1. P [Cmce], cleavage on the (001) plane, black-phosphorus-type structure, axes a < c < b, cut between atomic planes 0.76 Å apart: r2SCAN+rVV10 (remark: on a k-mesh that may miss the band edges) computed band gap (at a rigid opening of 1.05 Å) 0.00 eV, computed band gap (at a rigid opening of 1.4 Å) 0.00 eV, computed band gap (at a rigid opening of 1.9 Å) 0.00 eV, computed band gap (at a rigid opening of 2.6 Å) 0.00 eV, computed band gap (at a rigid opening of 3.6 Å) 0.00 eV
2. Ru(CH2CHCH2)2(cod) adsorbed on Ru(0001) precovered with 7.5 O per nm², 1.59 nm² cell, cod: 1,5-cyclooctadiene: rev-vdW-DF2 (remark: this method missed its lab check on clean surfaces) adsorption energy (negative if bound) -1.50 eV